formula; space group; case; functional; remark; γ_surf [J/m^2]; measured
FeB-type TiSi; Pnma; (100) surface, 6.5 Å film; PET-OMAD-S (machine-learned potential); -; 2.5; -
NaLiGa8; C2/m; (010) surface, 4.2 Å film; AM05; doubtful: it includes the strain energy of another functional's geometry; 0.6; -
orthorhombic SnPtS4 (110) surface; Imma; 5.1 Å film; LDA; doubtful: it includes the strain energy of another functional's geometry; 0.7; -
HgSbTe2; P-6m2; (11-20) surface, 5.2 Å film; LDA; doubtful; 0.3; -
NaCl-type SnAs (001) surface; -; 11.4 Å film; RPBE+D3; doubtful: it includes the strain energy of another functional's geometry; 0.5; -
rhombohedral K2ClBr (10-10) surface; R-3m; 6.4 Å film; LDA; -; 0.4; -
orthorhombic TaNbN2 (100) surface; Imm2; 10.1 Å film; PBEsol; -; 3.6; -
orthorhombic LaPt2GeSi (010) surface; Pmm2; 6.5 Å film; PET-OMat-S (machine-learned potential); -; 1.0; -
SrAlSi; P-6m2; (11-20) surface, 8.5 Å film; r2SCAN; -; 1.0; -
rhombohedral Sb (0001) surface; -; 14.7 Å film; PBEsol; -; 0.3; -
PbCl2; Fm-3m; (110) surface, 7.3 Å film; LDA (VWN); doubtful: it includes the strain energy of another functional's geometry; 0.3; -
rhombohedral CdSiN2 (11-20) surface; R3m; 7.9 Å film; PBE; -; 0.3; -
MnP-type PtSi (100) surface; -; 5.6 Å film; PET-OMAD-S (machine-learned potential); -; 1.6; -
orthorhombic SrPtIn2 (001) surface; Cmcm; 15.7 Å film; WC; doubtful: it includes the strain energy of another functional's geometry; 1.1; -
tetragonal KMnP (100) surface; P4/nmm; 7.6 Å film; PBE; not the ground state; 0.7; -
tetragonal Al5P4As (100) surface; I-4; 17.6 Å film; PBE; -; 1.5; -
hexagonal Ni6MoSi6 (10-11) surface; P6/mmm; 3.7 Å film; MACE-MPA-0 (machine-learned potential); -; 1.8; -
CaPd2Si2; I4/mmm; (100) surface, 4.2 Å film; r2SCAN; doubtful: it includes the strain energy of another functional's geometry; 1.3; -
chalcopyrite CuGaSe2; I-42d; (110) surface, 4.0 Å film; LDA; doubtful: it includes the strain energy of another functional's geometry; 0.5; -
orthorhombic CsCNS (100) surface; Pnma; 7.9 Å film; PBEsol; -; 0.1; -
L12 Fe3Pd (111) surface; Pm-3m; 6.5 Å film; PET-OMat-S (machine-learned potential); -; 1.9; -
L12 Ni3Fe (111) surface; -; 6.1 Å film; PET-OMat-S (machine-learned potential); -; 2.1; -
hexagonal AlCu (11-20) surface; P-6m2; 13.8 Å film; PBEsol; doubtful: the k-mesh, or the interpolation on it, may be too coarse; 1.2; -
GaAlO3; Pmn21; (100) surface, 7.7 Å film; PBEsol; doubtful: the cells may differ in a second way, such as a distortion that only some of them made, so their differences needn't come from the stated change; 1.2; -
monoclinic HfTiO4 (001) surface; P2_1; 15.2 Å film; PBEsol; -; 2.8; -
tetragonal Nb5Te4 (001) surface; I4/m; 7.3 Å film; PW91; doubtful: it includes the strain energy of another functional's geometry; 1.0; -
BN; F-43m; (110) surface, 8.9 Å film; RPBE; doubtful: it includes the strain energy of another functional's geometry; 2.8; -
cubic BP (110) surface; -; 7.9 Å film; LDA; -; 2.4; -
MgLaAuAl; F-43m; (110) surface, 10.2 Å film; optB88-vdW; doubtful: it includes the strain energy of another functional's geometry; 0.9; -
fcc Pt (001) surface; -; 11.8 Å film; EAM (force field); -; 1.7; Pt (Fm-3m): mean surface energy = 2.28 J/m² (at the melting point)
trigonal Te (10-11) surface; -; 9.5 Å film; r2SCAN; doubtful: it includes the strain energy of another functional's geometry; 0.2; -
BePdF6; R-3; (11-20) surface, 7.2 Å film; PBE; -; 0.4; -